Computed values

r2SCAN+U gives orthorhombic Ba1 Ga2 O5 Pb1 (Imma, #74) (spin-restricted) an average volume per atom of 13.2 Å³ per atom.